Computed values

crystal	space group	case	method	result
CuSe	Cmcm, no. 63	-0.8% biaxial strain in the (001) plane	PET-OMAD-S (machine-learned potential)	energy relative to the unstrained cell 1.513 meV/atom; mean in-plane stress, positive in tension -1.627 GPa
CuPt-ordered Ga$_{2}$PAs	-	+1.5% biaxial strain in the (11-20) plane	PBEsol	volume 21.8 Å³ per atom